{"compound": "lanthanum nickel iridium germanide (La2Ni3IrGe4)", "space_group": "P-4m2", "method": "r2SCAN", "rigidity modulus [GPa]": 61.5, "E [GPa]": 159, "Poisson ratio (ν)": 0.29, "ρ_calc [g cm⁻³]": 8.93, "bulk modulus [GPa]": 128, "elastic anisotropy (universal index)": 0.51}
{"compound": "AuTe2I", "space_group": "Pmma", "method": "r2SCAN+rVV10", "rigidity modulus [GPa]": 15.1, "E [GPa]": 40.1, "Poisson ratio (ν)": 0.33, "ρ_calc [g cm⁻³]": 7.76, "bulk modulus [GPa]": 37.3, "elastic anisotropy (universal index)": 2.0}
{"compound": "C3H10CaCl2N2O4", "space_group": "P-1", "method": "r2SCAN+rVV10", "rigidity modulus [GPa]": 8.3, "E [GPa]": 22.0, "Poisson ratio (ν)": 0.32, "ρ_calc [g cm⁻³]": 1.73, "bulk modulus [GPa]": 18.2, "elastic anisotropy (universal index)": 4.4}
{"compound": "BaNdMn2O6", "space_group": "P4/mmm", "method": "r2SCAN+U", "rigidity modulus [GPa]": 106, "E [GPa]": 266, "Poisson ratio (ν)": 0.25, "ρ_calc [g cm⁻³]": 6.86, "bulk modulus [GPa]": 178, "elastic anisotropy (universal index)": 0.08}
{"compound": "V-Ru-Ir-Zn compound VRuIrZn", "space_group": "F-43m", "method": "r2SCAN", "rigidity modulus [GPa]": 124, "E [GPa]": 321, "Poisson ratio (ν)": 0.30, "ρ_calc [g cm⁻³]": 12.7, "bulk modulus [GPa]": 265, "elastic anisotropy (universal index)": 0.09}
{"compound": "calcium nickel platinum oxide (Ca2NiPtO6)", "space_group": "C2/m", "method": "r2SCAN+U", "rigidity modulus [GPa]": 36.7, "E [GPa]": 101, "Poisson ratio (ν)": 0.38, "ρ_calc [g cm⁻³]": 6.24, "bulk modulus [GPa]": 138, "elastic anisotropy (universal index)": 1.7}
{"compound": "ruthenium hafnium germanide (Ru2HfGe)", "space_group": "Fm-3m", "method": "r2SCAN", "rigidity modulus [GPa]": 112, "E [GPa]": 290, "Poisson ratio (ν)": 0.29, "ρ_calc [g cm⁻³]": 12.5, "bulk modulus [GPa]": 233, "elastic anisotropy (universal index)": 0.06}
{"compound": "AsCu2PSi2Zr2", "space_group": "P4mm", "method": "r2SCAN", "rigidity modulus [GPa]": 89.2, "E [GPa]": 220, "Poisson ratio (ν)": 0.24, "ρ_calc [g cm⁻³]": 6.24, "bulk modulus [GPa]": 138, "elastic anisotropy (universal index)": 0.16}